First-principles data

Compound & Theory & Direct absorption onset at α = 1 μm⁻¹ [eV] & Theoretical optical absorption onset relative to E$_g$ [eV] & Direct absorption onset at α = 10 μm⁻¹ [eV] & Coefficient of direct absorption for 589 nm light [per μm] & Ideal solar cell efficiency η (thickness L = 0.5 μm, direct absorption) [%] \\
\hline
parawollastonite (CaSiO$_3$) & r2SCAN shifted to the HSE06 gap & 7.22 & 0.52 & 8.16 & 0.00 & 0.0 \\